First-principles data

Calculations on AgPdMoO5 (C2/c) with DFT-r2SCAN yield a local magnetic moment on Ag of 0.14 μ_B and a local magnetic moment on Pd of 0.31 μ_B.

With r2SCAN+rVV10, we obtain for GePO₃F (P2₁/c) an electron effective mass along a direction 21° from [101̄] of 0.73 m0, an electron effective mass along the b axis of 0.84 m0 and an electron effective mass along a direction 3° from [101] of 0.94 m0.

Calculations on La₃As₂S (Immm) with r2SCAN+rVV10 yield a ΔH_f of -2.08 eV atom⁻¹.

With r2SCAN+rVV10, we obtain for AuAsTe₄ (C2/m) an Au-5d N(E_F) per eV per Au atom of 0.18, an As-4s N(E_F) per eV per As atom of 0.075, an As-4p N(E_F) per eV per As atom of 0.22, a Te-5s N(E_F) per eV per Te atom of 0.023 and a Te-5p N(E_F) per eV per Te atom of 0.52.

Calculations on Cs₂Cu₂HfTe₄ (C222) with DFT-HSE06 yield a calculated bandgap of 1.98 eV.

With DFT-r2SCAN, we obtain for ordered TiIn₀.₈Al₀.₂ (P4/mmm) a resistivity–mean free path product along the worst axis of 84.9 ×10⁻¹⁶ Ω m².

Calculations on La2Ir3PdSb4 (P-4m2) with DFT-r2SCAN yield a Bader volume averaged over La sites of 22.3 Å^3, a Bader volume averaged over Ir sites of 24.2 Å^3, a Bader volume averaged over Pd sites of 20.1 Å^3 and a Bader volume averaged over Sb sites of 21.1 Å^3.

Calculations on Na3U3TaN8 (R-3m) with DFT-r2SCAN yield a valence-band hole effective mass within the ab plane of 42 m0 and a hole effective mass along the c axis of 30 m0.

Calculations on IrCuAg (P4/nmm) with DFT-r2SCAN yield a resistivity–mean free path product along the worst axis of 23.1 ×10⁻¹⁶ Ω m².

With DFT-r2SCAN, we obtain for BaPt₂InGa (P4/nmm) a density of states at the Fermi level of 0.50 per eV per atom.

Calculations on ScHfPdPt (F-43m) with DFT-r2SCAN yield an intraband plasma frequency of 5.79 eV, a v_F,rms of 5.54 ×10⁵ m/s and an electrical resistivity times electron MFP of 8.33 ×10⁻¹⁶ Ω m².

With r2SCAN+rVV10, we obtain for CsYScI₆ (C2) a conduction-band effective mass of 3.90 m0.

Calculations on Ag2CuNpO6 (C2/m) with DFT-HSE06 yield a calculated bandgap of 0.65 eV.

Calculations on Zr₂Ge (I4/mcm) with DFT-r2SCAN yield a shear modulus G of 89.5 GPa, a Young's modulus (Y) of 217 GPa, a Poisson's ratio σ of 0.21, a calculated density of 7.05 g/cm³, a K of 127 GPa and an A^U of 0.14.

With DFT-r2SCAN, we obtain for Sr₂GaNbO₆ (Fm3̄m) a Pugh ratio (K/G) of 1.76, a longitudinal sound velocity of 7.34 km s⁻¹, a transverse elastic wave velocity v_t of 4.17 km s⁻¹, an average speed of sound of 4.64 km s⁻¹, a Debye temperature of 598 K and a minimum lattice thermal conductivity of 1.6 W m-1 K-1.

Calculations on ZrCuAgZn (F4̄3m) with DFT-r2SCAN yield a Bader partial charge averaged over Zr sites of 1.47 e, a Bader partial charge averaged over Cu sites of -0.55 e, a Bader partial charge averaged over Ag sites of -0.60 e and a Bader partial charge averaged over Zn sites of -0.33 e.

Calculations on Mo2Fe3Co (P63/mmc) with DFT-r2SCAN yield a nearest-neighbour spacing d(Fe–Fe) of 2.36 angstrom, a nearest-neighbour Fe–Co distance of 2.39 angstrom and a nearest-neighbour Mo–Fe distance of 2.75 angstrom.

With DFT-r2SCAN, we obtain for PdCu₄Ge (C2/m) an electric field gradient (EFG) V_zz at palladium nuclei of 5.43 ×10²¹ V/m², an EFG asymmetry parameter η at the Pd site of 0.36, a magnitude of the Pd quadrupole coupling constant of 86.7 MHz, a Pd NQR frequency ν_NQR (highest line) of 25.4 MHz, an electric field gradient (EFG) V_zz at germanium nuclei of 3.08 ×10²¹ V/m² and an EFG asymmetry parameter η at the Ge site of 0.96.

With DFT-r2SCAN, we obtain for Li₅InCl₈ (F4̄3m) a splitting of the top two valence bands of 0.00 eV.

Calculations on CuCoGaF₆ (P3̄1c) with DFT-HSE06 yield a maximum magnitude of the atomic-sphere moment μ(Co) of 2.66 μ_B.

With DFT-r2SCAN, we obtain for Y₄AgSe₂S (P2/m) a hyperbolic bandwidth of 0.00 eV and an avg. Im ε_inter for λ from 800 to 2500 nm of 23.

With DFT-HSE06, we obtain for Cr₂Si₂O₇ (C2/m) a calculated bandgap of 4.65 eV.

Calculations on Rb2CuVBr6 (P-3m1) with r2SCAN+U+rVV10 yield a magnitude of the Cu quadrupole coupling constant of 30.1 MHz, a Cu NQR frequency ν_NQR (highest line) of 15.0 MHz, an electric field gradient (EFG) V_zz at vanadium nuclei of 6.32 ×10²¹ V/m², an EFG asymmetry parameter η at the V site of 0.00, a magnitude of the V quadrupole coupling constant of 7.95 MHz and a V NQR frequency ν_NQR (highest line) of 1.70 MHz.

Calculations on Ca₂AuGa₅ (Cmcm) with DFT-r2SCAN yield a small-sphere absorption in water over the 400–700 nm range of 12 μm²/μm³ and a small-sphere absorption in water over the 700–1350 nm range of 4.0 μm²/μm³.

Calculations on FeCo₆ (R3̄m) with DFT-r2SCAN yield a L* of 76, a CIELAB a* of 0.00, a colour coordinate b* of -5 and a C* value in CIELAB color space of 5.

With DFT-r2SCAN, we obtain for NbZn₂ Laves phase an incompressibility of 156 GPa.

Calculations on MgNiO₂ (P4/mmm) with r2SCAN+U shifted to the HSE06 gap yield a refractive index in the long-wavelength limit of 1.96, an ion-clamped dielectric constant of 3.84, a 589 nm refractive index of 2.00, a Δn(λ → ∞) of 0.008, a Δn(589 nm) of 0.008 and an Abbe number V_d of 30.

With r2SCAN+U, we obtain for Mn4(P4O13)(PO4)(P2O7) (P-1) a Mn 3d PDOS per atom integrated over occupied states of 4.8, a centroid of the occupied Mn 3d PDOS (E_VBM = 0) of -4.00 eV, a P 3p PDOS per atom integrated over occupied states of 1.1, a centroid of the occupied P 3p PDOS (E_VBM = 0) of -6.24 eV, an O 2p PDOS per atom integrated over occupied states of 5.0 and a centroid of the occupied O 2p PDOS (E_VBM = 0) of -3.83 eV.

With DFT-r2SCAN, we obtain for TiRhP (Pnma) a density of states at the Fermi level of 0.14 per eV per atom.

With DFT-r2SCAN, we obtain for neodymium heptatantalate (NdTa₇O₁₉) (P6̄c2) a m*_DOS (electrons) of 6.7 m0, an effective density of states in the conduction band at 300 K of 4.3e+20 cm⁻³, an energy difference between the first and second conduction bands of 0.00 eV, an effective hole mass of 10 m0, a valence band DOS mass of 9.6 m0 and a N_v at 300 K of 7.4e+20 cm⁻³.

Calculations on Sc₄IrGa₃ (P4/mmm) with DFT-r2SCAN yield a Sc-3d N(E_F) per eV per Sc atom of 0.44, an Ir-5d N(E_F) per eV per Ir atom of 0.80, a Ga-4s N(E_F) per eV per Ga atom of 0.046 and a Ga-4p N(E_F) per eV per Ga atom of 0.16.

With DFT-r2SCAN, we obtain for Ag2Ga2Bi (P4/mbm) an Ag 4d PDOS per atom integrated over occupied states of 9.8, a barycentre of the filled part of the Ag 4d band referenced to the Fermi energy of -5.24 eV, a Ga 4s PDOS per atom integrated over occupied states of 1.6, a barycentre of the filled part of the Ga 4s band referenced to the Fermi energy of -5.53 eV, a Ga 4p PDOS per atom integrated over occupied states of 2.0 and a barycentre of the filled part of the Ga 4p band referenced to the Fermi energy of -3.66 eV.